Heusler Fe2TiAl (100) surface; r2SCAN meta-GGA; meta-GGA (r2SCAN) adsorption energy for *F: -2.181 eV
intermetallic Sr2Pt3In4 in P-62m; r2SCAN meta-GGA; mean atomic volume: 23.7 Å^3/atom